## Ru at the Σ9 (221)[1-10] symmetric tilt grain boundary in bcc Mo, substituting for Mo, 1.12 solute atoms per nm²
LAK + Landauer transport results
remark: the same calculation in r2SCAN missed its lab check on pure metals' clean boundaries; may not be converged
solute-induced increase in specific grain boundary resistance: -0.002 fΩ m²
areal resistance: 0.942 fΩ m²
average electron reflection coefficient: 52.0 %
Landauer G/A: 0.5521 ×10¹⁵ S/m²

## a-Al2O3 with a surface OH coverage of 7.2 per nm², reaction MoCl5 → MoCl4* + Cl* at a full inhibitor layer of (dimethylamino)dimethyl(octyl)silane (bound by SiMe2(nOct)(NMe2) + H* → SiC10H23* + C2H7N; 2.7 per nm²), less one molecule per cell,, 1.11 nm² cell
HSE06-D3(BJ)//r2SCAN+rVV10 results
remark: not checked against measurements; energies may be too low, as the slab itself rearranged; from a constrained structure, not a true saddle; one patch of a glass that a learned potential made; the slab has a lower form; the top may be a constrained point on the way into the layer
TS energy relative to separated reactants: -0.73 eV
shift of the transition-state energy by the inhibitor, inhibited less uninhibited surface, each at its best site: 1.24 eV

## RuAl [No. 221], one Ar atom captured by the Al monovacancy
RPBE on rescaled r2SCAN geometries results
remark: not checked against measurements; the small cell strains the interstitial, raising its energy; the lone vacancy reconstructs, with one Ru atom moved from its own site to a site of Al
log10 of the vacancy concentration per host atom required to trap 50% of the Ar at 100 °C: -75.0
log10 of the vacancy concentration per host atom required to trap 50% of the Ar at 400 °C: -41.5
log10 of the vacancy concentration per host atom required to trap 50% of the Ar at 800 °C: -25.9

## gas-phase GaOCl fragmenting into GaO and atomic chlorine
ωB97M-V//ωB97X-D3(BJ) results
remark: not checked against measurements
ΔE_diss(0 K): 3.61 eV

## anatase TiO2 [I41/amd], N on O's site next to interstitial H, charge 0, Cs symmetry, atom: the defect's N, with 1 H and 3 Ti as neighbours
r2SCAN results
largest wavenumber from the one-atom partial Hessian (rest of the lattice frozen): 908 1/cm
middle principal Einstein frequency of the atom with the rest of the lattice held fixed: 683 1/cm
Einstein wavenumber along the softest principal axis (all other atoms fixed): 487 1/cm

## Al(CH3)2ClF* dissociation into Al(CH3)ClF* and CH3* on the Al3Ta(110) surface
non-spin-polarized r2SCAN+rVV10//rev-vdW-DF2 results
remark: the same calculation in rev-vdW-DF2 missed its lab check; these minima needn't be the lowest
forward activation energy from the local minimum immediately preceding the transition state: 0.507 eV
reverse activation energy relative to the adjacent product-side local minimum: 1.079 eV

## isolated neutral Fe–Pt diatomic system, lowest electronic state found, relative to the separate atoms
scalar-relativistic LDA results
remark: not checked against measurements; lacks spin-orbit coupling, which matters here
interatomic potential energy U(r) at r = 1 Å: 141.0 eV
interatomic potential energy U(r) at r = 1.1 Å: 84.00 eV
interatomic potential energy U(r) at r = 1.2 Å: 49.74 eV
interatomic potential energy U(r) at r = 1.3 Å: 28.85 eV
interatomic potential energy U(r) at r = 1.4 Å: 15.92 eV
interatomic potential energy U(r) at r = 1.5 Å: 7.630 eV

## N/Ti-terminated TiN(100) with adsorbed Ti(NH)Br3
rev-vdW-DF2 results
remark: this method missed its lab check
ΔEf [Ti(s), HBr(g), NH3(g), H2(g) reference]: -7.47 eV

## ZnO (P63mc) with Ge on 2.78% of the Zn sites (1.2×10²¹ cm⁻³), periodic array of neutral dopants, at the undoped r2SCAN lattice, no spin-orbit coupling
LAK on r2SCAN geometries results
remark: not checked against measurements
VBM energy of the doped crystal relative to the pristine VBM, after alignment at the host cores: -0.018 eV
retained spectral weight at the valence band maximum (VBM): 86 %
projection of the VBM state onto Ge: 0.0 %
ΔE_CBM (doped minus undoped, host cores aligned): -0.196 eV
Bloch spectral weight of the CB edge: 95 %
CBM weight on Ge: 3.9 %

## bilayer SnSe2 (antiparallel, AbC AcB stacking), at -4% biaxial strain, sites lettered from the bottom, anions in capitals
rev-vdW-DF2 results
remark: not checked against measurements
electrostatic potential jump from the vacuum below to the vacuum above: 19.5 mV
interlayer shear mode (SM) frequency for rigid layers: 16.0 1/cm
rigid-layer compressional mode frequency: 26.4 1/cm
V_top − V_bottom (mean electrostatic potential at each layer's atoms): 25.1 mV

## prereaction complex for gas-phase formation of IrF5I and HF from IrF6 and HI by protonolysis, quartet
ωB97X-D3(BJ) results
relative entropy at 298 K and 1 bar (vs. separated reactants): -102.5 J/(mol K)
r(F-I) for the shorter additional inter-reactant bond: 2.45 Å
Mayer bond order of the shorter additional F-I bond between the two reactants: 0.29
d(F–I) of the longer extra bond linking the two reactants: 2.61 Å
F–I Mayer bond order (longer extra bond linking the reactants): 0.16
sum of Hirshfeld charges on the atoms of the first reactant: -0.52 e

## a-Al2O3/a-In3GaZn2O8 interface with a nearby oxygen vacancy, 3.2 Å into the amorphous Al2O3 from interface 2, at a site bonded to 3 Al
r2SCAN results
remark: one site in one model; one charge is only metastable; the same calculation in HSE06 missed its lab check
thermodynamic transition level ε(+1/0) relative to the valence band maximum of amorphous In3GaZn2O8: 2.00 eV

## TiO2 in the rutile structure, (001) film clamped to the lattice of RhO2, space group P42/mnm, the ideal rutile cell's axes a ≤ b
PBEsol results
remark: the same calculation in r2SCAN+rVV10 missed its lab check; r2SCAN+rVV10 missed a lab check of how strain shifts anatase's soft mode; undoped rutile TiO2 comes out much too soft
soft TO mode frequency for E ∥ a: 128 1/cm
wavenumber of the soft transverse optical phonon polarised along b: 128 1/cm
soft TO mode frequency for E ∥ c: 112 1/cm
fractional soft-mode contribution to ε_ion along a: 0.96
fractional soft-mode contribution to ε_ion along b: 0.96
relative weight of the soft mode in the phonon part of the permittivity (E ∥ c): 1

## elementary step COH* → OH* + C* on the Si termination of C49-TiSi2(021) in the a < c < b cell setting
optB88-vdW//rev-vdW-DF2 results
remark: the same calculation in rev-vdW-DF2 missed its lab check
activation barrier relative to the adsorbed reactant: 0.20 eV

## monoclinic P21/c ZrO2 with 3.12% cation-site Ba doping and 1.56% of O sites vacant for charge compensation, stress-free, one quasi-random Zr31BaO63 cell
r2SCAN+rVV10 results
mean Ba charge state from Bader partitioning, positive for electron loss: 1.54 e
mean Zr charge state from Bader partitioning, positive for electron loss: 2.68 e
mean O charge state from Bader partitioning, positive for electron loss: -1.34 e

## β-Si3N4(0001) substrate with reactive-site densities of 6.0 NH2/nm² and 6.0 NH/nm², reaction N-H* + SiH(NMe2)3 → N-SiH(NMe2)2* + HNMe2 (first ligand exchange), 1.50 nm² cell
RPBE//r2SCAN+rVV10 results
remark: r2SCAN+rVV10 missed its lab check on barriers
forward reaction barrier from the adsorbed state: 2.13 eV
transition state energy with respect to the isolated reactants: 2.44 eV
backward barrier from the adsorbed products: 2.08 eV
max(Ej − Ei) over all states i and later states j of the reaction path, including the desorbed state: 2.44 eV